Calculated properties

r²SCAN+rVV10 gives a Mo(110)/polar orthorhombic hafnia-structured ZrO2(100) stack an equilibrium interfacial distance d0 of 1.48 angstrom.
r²SCAN+rVV10 predicts that an Ir(111)/corundum-structured In2O3(01−12) stack has an equilibrium interfacial distance d0 of 2.12 angstrom.
r²SCAN+rVV10 gives Hf(0001) on HfO2(210) (polar orthorhombic hafnia structure) an equilibrium interfacial distance d0 of 1.40 angstrom.
r²SCAN+rVV10 gives a Cu(001)/WO3(−101) stack an equilibrium interfacial distance d0 of 1.48 angstrom.
r²SCAN+rVV10 predicts that a Sb(0001)/NaTaO3(010) stack has an equilibrium interfacial distance d0 of 2.49 angstrom.
r²SCAN+rVV10 predicts that NiAl(110) on KCl(001) (rock salt structure) has an equilibrium interfacial distance d0 of 3.68 angstrom.
r²SCAN+rVV10 predicts that a Pt(001)/HfSiO4(100) stack has an equilibrium interfacial distance d0 of 1.80 angstrom.
r²SCAN+rVV10 gives a Pt(111)/InTaO4(−111) stack an equilibrium interfacial distance d0 of 1.83 angstrom.
r²SCAN+rVV10 gives a Cu(111)/rock salt-structured TaN(001) stack an equilibrium interfacial distance d0 of 2.29 angstrom.
r²SCAN+rVV10 gives a Pd(111)/HfSiO4(101) stack an equilibrium interfacial distance d0 of 2.28 angstrom.
r²SCAN+rVV10 predicts that a Sb(0001)/baddeleyite-structured ZrO2(−111) stack has an equilibrium interfacial distance d0 of 2.00 angstrom.
r²SCAN+rVV10 predicts that an Ir(001)/corundum-structured Al2O3(0001) stack has an equilibrium interfacial distance d0 of 1.96 angstrom.
r²SCAN+rVV10 gives a Cu3Au(111)/TeO2(100) stack an equilibrium interfacial distance d0 of 2.06 angstrom.
r²SCAN+rVV10 predicts that a Re(0001)/baddeleyite-structured ZrO2(−111) stack has an equilibrium interfacial distance d0 of 1.66 angstrom.
r²SCAN+rVV10 predicts that an Ir(111)/anatase-structured TiO2(101) stack has an equilibrium interfacial distance d0 of 2.03 angstrom.
r²SCAN+rVV10 gives a Tl(0001)/PbF2(110) stack an equilibrium interfacial distance d0 of 3.04 angstrom.
r²SCAN+rVV10 predicts that a Ni(001)/ZrO2-terminated BaZrO3(001) stack has an equilibrium interfacial distance d0 of 1.98 angstrom.
r²SCAN+rVV10 gives a Pt(111)/YAlO3(001) stack an equilibrium interfacial distance d0 of 1.95 angstrom.
r²SCAN+rVV10 gives a Nb(110)/SrF2(111) stack an equilibrium interfacial distance d0 of 2.37 angstrom.
r²SCAN+rVV10 predicts that a Rh(111)/rutile-structured TiO2(100) stack has an equilibrium interfacial distance d0 of 1.97 angstrom.
r²SCAN+rVV10 gives Mo(110) on Ca-ended CaZrO3(010) (orthorhombic perovskite structure) an equilibrium interfacial distance d0 of 2.36 angstrom.
r²SCAN+rVV10 predicts that a Cu(111)/corundum-structured In2O3(0001) stack has an equilibrium interfacial distance d0 of 1.97 angstrom.
r²SCAN+rVV10 gives CuAu(101) on AlF3(10−10) (rhombohedral trifluoride structure) an equilibrium interfacial distance d0 of 2.33 angstrom.
r²SCAN+rVV10 gives a Pt(001)/tetragonal zirconia-structured HfO2(101) stack an equilibrium interfacial distance d0 of 1.67 angstrom.
r²SCAN+rVV10 predicts that a Cu(111)/MgTiO3(0001) stack has an equilibrium interfacial distance d0 of 2.28 angstrom.
r²SCAN+rVV10 gives a Cu(111)/HfGeO4(001) stack an equilibrium interfacial distance d0 of 2.10 angstrom.
r²SCAN+rVV10 gives a Cu(111)/SnO(001) stack an equilibrium interfacial distance d0 of 2.29 angstrom.
r²SCAN+rVV10 gives Cr(110) on B2O3(01−11) (trigonal boria structure) an equilibrium interfacial distance d0 of 1.71 angstrom.
r²SCAN+rVV10 gives a RuAl(110)/LaOBr(001) stack an equilibrium interfacial distance d0 of 2.73 angstrom.
r²SCAN+rVV10 predicts that Ru(0001) on Al2O3(01−12) (corundum structure) has an equilibrium interfacial distance d0 of 2.06 angstrom.
r²SCAN+rVV10 gives a Pb(001)/baddeleyite-structured ZrO2(−111) stack an equilibrium interfacial distance d0 of 2.33 angstrom.
r²SCAN+rVV10 gives a Sb(0001)/LaAlO3(10−14) stack an equilibrium interfacial distance d0 of 2.58 angstrom.